r²SCAN run on Zr2CoNiSb2 in Fdd2, Rh substituting for Co, 1 in 4 finished: DOS within ~0.4 eV of E_F = 0.456 states/eV per atom
PBEsol run on Hf2TiTaN (hafnium titanium tantalum nitride) in P4/mmm, Hf_Ta^{0} defect, 30 atoms/cell finished: DOS within ~0.4 eV of E_F = 0.771 states/eV per atom